Calculated properties

1. orthorhombic CuAsN2 [Fdd2], chemically ordered, I-4: PET-MAD-S 1.6 (machine-learned potential) volume 11 Å³ per atom
2. LiCu2TaSeS3 [C2]: PBEsol volume 23 Å³ per atom